| Crystal | Space group | System | Functional | Remark | Result |
|---|---|---|---|---|---|
| Y$_3$Cu$_4$Si$_2$ | C2/m, No. 12 | - | PET-OMat-S (machine-learned potential) | - | E$_f$ -0.52 eV/atom |
| NaAgGa$_2$Te$_4$ | I$\bar{4}$2m, No. 121 | - | r²SCAN | - | V/N 32.2 Å^3/atom |
| Ba$_5$Ag | P4/mmm, No. 123 | $\mathrm{Mg_{Ag}}$, 1 in 4 | PBEsol | - | density of states N(E) averaged over approximately E$_F$ ± 0.4 eV 1.417 states/eV per atom |
| Zr$_2$WMo$_3$ | R$\bar{3}$m, No. 166 | $\mathrm{W_{Mo}}^{×}$, 24-atom cell, from the pure elements | LDA | doubtful: it includes the strain energy of another functional's geometry | formation enthalpy -0.03 eV |
| Y$_2$Pd$_6$B(0001) surface | R$\bar{3}$m, No. 166 | 4.6 Å film | r²SCAN | - | surface energy 1.31 J/m2 |
| NaHgPS$_4$(1 0 0) surface | I$\bar{4}$, No. 82 | 15.9 Å film | HLE17 | doubtful: the cells may differ in a second way, such as a distortion that only some of them made, so their differences needn't come from the stated change | CBM depth below vacuum 4.29 eV |
| Ba$_2$CuP$_2$O$_8$(0 0 1) surface | C2/m, No. 12 | 13.2 Å film | HISS | not the ground state | theoretical band gap 4.72 eV |
| Ni5InTe | P4/mmm | - | OFR2 | - | density of states N(E) averaged over approximately E$_F$ ± 0.4 eV 0.629 states/eV per atom |
| BaLaAl$_2$O$_6$ | Fm$\bar{3}$m, No. 225 | $\mathrm{V_{O}}^{×}$, 40-atom cell | r2SCAN+D3(BJ)-ATM | - | density of states N(E) averaged over approximately E$_F$ ± 0.4 eV 0.495 states/eV per atom |
| In$_2$AsSb | Pm, No. 6 | $\mathrm{Sb_{In}}^{×}$ (site 3 of 6), 24-atom cell, from the pure elements | PBEsol | - | formation enthalpy 1.46 eV |
| CrIr$_4$ | - | (110)-oriented film, about 8 Å thick ({210} on the underlying cubic axes) | LDA | - | density of states N(E) averaged over approximately E$_F$ ± 0.2 eV 1.442 states/eV per atom; spin polarization near E$_F$ 4.80 %; largest on-site spin moment 0.334 μ_B |
| MnFe$_3$PtPd | - | (110)-oriented film, about 8 Å thick (on the ordered crystal's own axes), with Cr for the outermost Mn | PBEsol | doubtful | work function 5.11 eV |